DFT results

At the SevenNet-0+D3(BJ) (machine-learned potential) level, Al₂GaSc₂N₅ (R3m) shows an isotropic shear modulus μ (Hill approximation) of 118.0 GPa, a Hill-averaged Young's modulus of 304.1 GPa, a stiffness matrix element C11 of 403.4 GPa, a stiffness matrix element C12 of 173.8 GPa, a stiffness matrix element C13 of 126.8 GPa and a stiffness matrix element C33 of 493.3 GPa.
At the DFT (LDA) level, TiTe₃ (Cmcm) shows a DOS within ~0.2 eV of E_F of 0.391 states/eV per atom.